1. Te-doped Si3Ge (P-4m2, 0.521% of Si sites substituted, 1.9×10²⁰ cm⁻³), ordered alloy, periodic array of neutral dopants, site beside 2 Si and 2 Ge, at the undoped r2SCAN lattice, site symmetry mm2, no spin-orbit coupling: LAK on r²SCAN geometries (remark: not checked against measurements; another form is close in energy, and other methods may prefer it) projection of the CBM state onto Te 2.1 %, minority-spin CBM minus majority-spin CBM 0.007 eV